Simulation summary

Calculations on PdYP in P6₃/mmc with vdW-DF2 yield a frequency of the lowest Γ-point optical mode (negative values denote imaginary frequencies) of -39.23 cm-1. With PET-OMat-S (machine-learned potential), we obtain for VCdCaO₄ in Cm a frequency of the lowest Γ-point optical mode (negative values denote imaginary frequencies) of 54.85 cm-1. Calculations on Mg₂NaCsAs₂ in P4mm with r2SCAN yield a frequency of the lowest Γ-point optical mode (negative values denote imaginary frequencies) of 58.44 cm-1. With MACE-MPA-0+D3(BJ) (machine-learned potential), we obtain for ZnSiO₃ in Amm2 a frequency of the lowest Γ-point optical mode (negative values denote imaginary frequencies) of 72.03 cm-1. With PBEsol, we obtain for wurtz-stannite ZnCu₂SiS₄ (+1.5% uniaxial strain along [001]) a frequency of the lowest Γ-point optical mode (negative values denote imaginary frequencies) of 64.92 cm-1, an average high-frequency dielectric constant of 7.719 and a n∞ (orientational average) of 2.778. With CHGNet 0.3.0+D3(BJ) (machine-learned potential), we obtain for KSc2FeO6 in R-3 (on the lattice of KLa2FeO6) a frequency of the lowest Γ-point optical mode (negative values denote imaginary frequencies) of 56.39 cm-1. Calculations on CdMgSeS in Pmm2 (-2.25% biaxial strain in the (001) plane) with PET-OMAD-S (machine-learned potential) yield a frequency of the lowest Γ-point optical mode (negative values denote imaginary frequencies) of 20.23 cm-1. Calculations on Hg₅CdS₂Se₄ in P1 (+0.5% biaxial strain in the (001) plane) with r2SCAN yield a frequency of the lowest Γ-point optical mode (negative values denote imaginary frequencies) of 19.44 cm-1.